r2SCAN+rVV10 gives HgAu2SeS [Cm] a density of 9.71 g/cm³, an energy above competing phases of 17 meV/atom and a cohesive energy of 2.95 eV/atom.

r2SCAN+D4 gives zinc iodide (ZnI2) [P63mc] a net moment of 0.0 μB/atom.

DD-RSH-CAM gives MgH(BH4) [P61] a calculated band gap of 9.9 eV.

PBEsol predicts that Re7B3 [P63mc] has a net moment of 0.0 μB/atom.